DFT results

D019 Co3Pt (space group P63/mmc) by r2SCAN => incompressibility 229 GPa
edgarbaileyite (Hg6Si2O7) by r2SCAN+rVV10 => incompressibility 76 GPa
Ti3C2Sb (space group P63/mmc) by PBEsol => incompressibility 174 GPa
BaSrO2 (space group R-3m) by r2SCAN+rVV10 => incompressibility 87 GPa
Sr2FePdO6 (space group R-3) by r2SCAN => incompressibility 164 GPa
2H delafossite AuAlO2 by r2SCAN => incompressibility 195 GPa
CuCrAs2S6 (space group C2/c) by r2SCAN+rVV10 => incompressibility 34 GPa
alpha-CuV2O6 (space group P-1) by r2SCAN+rVV10 => incompressibility 97 GPa
FeNiSi (space group Pnma) by r2SCAN+rVV10 => incompressibility 178 GPa
La11Rh4In9 (space group Cmmm) by PBEsol => incompressibility 57 GPa
stannite-type Cu2HgSnTe4 by r2SCAN+rVV10 => incompressibility 52 GPa
BaMg6Hg2 (space group P4/mmm) by r2SCAN => incompressibility 38 GPa